Calculated properties

According to CCSD(T)//PBE0-D3(BJ), the gas-phase reaction Cu(OMe) → Cu + OMe (remark: not checked against measurements; a large T1 diagnostic; the program warned about an electronic state) has a bond dissociation enthalpy, ΔH_298 of 258.5 kJ/mol.

At the CCSD(T)//PBE0-D3(BJ) level, the gas-phase reaction CrBr4 → CrBr3 + Br (remark: the program warned about an electronic state) shows a bond dissociation enthalpy, ΔH_298 of 184.3 kJ/mol.